DFT results

At the r2SCAN level, a (101) slab of dihafnium silicide (ca. 10 Å thick, outermost silicon exchanged for germanium) shows an average DOS within approximately ±0.2 eV of the Fermi level of 0.526 states/eV per atom. According to LDA+U, an ultrathin sheet of tetragonal SnCuO2 (P4mm) (4-layer stack) (remark: doubtful) has an average DOS within approximately ±0.2 eV of the Fermi level of 0.362 states/eV per atom.